Task: estimate the DFT (r2SCAN) result for Hf2CN [R-3m].
Answer: density 13.20 g/cm^3, energy above the lowest-energy combination of other phases 9 meV/atom, cohesive energy 7.90 eV atom⁻¹ and density of states at the Fermi level 0.22 per eV per atom